Simulation summary

Calculations on the reaction C2H5S2* + H* → ethanedithiol at a full inhibitor layer of 1,2-ethanedithiol (bound by ethanedithiol + NH2* → C2H5S2* + NH3; 3.4 per nm²) on amorphous Si3N4 with 4.3 NH2 and 4.3 NH per nm² (1.16 nm² cell) with ωB97M-V//r²SCAN+rVV10 (remark: r2SCAN+rVV10 missed its lab check on layers' densities and losses; a lower path may exist; its edge-sharing tetrahedra may be unusually reactive; one patch of a glass that a learned potential made; the products lie above the transition state; the reference surface relaxed to a lower form; the slab has a lower form) yield an activation energy of 2.54 eV.
With rev-vdW-DF2//r²SCAN+rVV10, we obtain for the reaction O-H* + O-Si(nPr)Cl2* → (O)2Si(nPr)Cl* + HCl (later ligand exchange; following O-H* + Si(nPr)Cl3 → O-Si(nPr)Cl2* + HCl; the grafted Si is bonded to one O of the surface) on OH-covered a-SiO2 with 4.1 OH nm⁻² (1.45 nm² cell) (remark: r2SCAN+rVV10 missed its lab check on barriers; a higher saddle may lie on the way; one patch of a glass that a learned potential made) an activation barrier of 1.28 eV and a reverse reaction barrier relative to the adsorbed product state of 1.00 eV.
Calculations on the reaction C2H2(g) → C2H2* (addition to dangling bonds; one C atom bonds to each site) at the two atoms of one dimer (bare Ge and bare Ge) on H/Si(001)-(2×1), H-covered everywhere but the reaction site (2.36 nm² cell) with rev-vdW-DF2//r²SCAN+rVV10 (remark: r2SCAN+rVV10 missed its lab check on barriers) yield an activation energy from the adsorbed state of 0.24 eV, a saddle-point energy relative to the separated reactants of -0.21 eV and a reverse reaction barrier of 1.64 eV.
With rev-vdW-DF2//r²SCAN+rVV10, we obtain for the etch step (*Si)(*SiF)2SiF + HF(g) → (*SiF)2SiF2 + *SiH (HF breaking the Si-Si back bond) on Si(110) with a monolayer of F (one on each outermost Si atom) (1.25 nm² cell) (remark: r2SCAN+rVV10 missed its lab check on barriers) an activation energy from the adsorbed state of 1.57 eV, a relative TS energy (separated reactants = 0) of 1.36 eV, an activation energy of the reverse reaction of 2.10 eV and an effective barrier (largest energy rise from an earlier to a later state along the pathway) of 1.57 eV.